Simulation summary

Formula	Symmetry	System	Functional	Remark	Quadrupole coupling eQVzz/h of ¹³⁷Ba [MHz]	Field-gradient asymmetry η
monoclinic HfO2	P21/c	Ba on Hf's site next to S on O's site, charge +1, spin 1/2, on the O site with 3 Hf at a mean 2.08 Å, about C1 symmetry, nucleus: Ba with 7 O at 2.34 to 3.36 Å and 1 S at 2.84 Å, part of the defect, 2.84 Å from the atom with the most spin	HSE06	this charge is never the stable one; the sign means little, as η is near 1	-137	0.90